ScPt₅As (P4/mmm)
functional: MACE-MPA-0 (machine-learned potential)
volume: 16.5 Å³ per atom

Cu2ZnSnSeTe3 (Cm)
functional: DFT (PBEsol)
volume: 26.6 Å³ per atom

CdHg₂Zn₂Se₅ (R3m)
functional: HISS
electron effective mass: 0.09 electron masses

BaSrRu₂O₆ (P6₃/mmc)
functional: r2SCAN meta-GGA
density of states within about 0.4 eV of the Fermi level: 0.580 states/eV per atom

Ga₆P₂As₃Sb (Pmm2)
functional: HSE06 hybrid DFT
remark: doubtful: it includes the strain energy of another functional's geometry
formation energy: -0.42 eV per atom

Ta3Nb2Ge (Cmmm)
functional: DFT (PBEsol)
volume: 17.1 Å³ per atom

VPd₁₂Ag₃ (P4/mmm), neutral Ag vacancy (Vac_Ag) (site 2 of 2), 32-atom cell
functional: r2SCAN+D3(BJ)-ATM
density of states within about 0.4 eV of the Fermi level: 0.958 states/eV per atom

SnBiSe₃ (P2₁/m)
functional: DFT-LDA
remark: doubtful: it includes the strain energy of another functional's geometry
formation energy: -0.30 eV per atom